{"formula": "Si: the Si(001) surface with 1 As, 2 B and 1 H added, structure fe3bf6", "xc": "PBEsol", "energy relative to the starting structure [eV]": 0.19}